DFT results

Task: estimate the HSE06+D3 result for the Sr-Sn compound Sr2Sn (Pnma).
Answer: heat of formation -0.78 eV per atom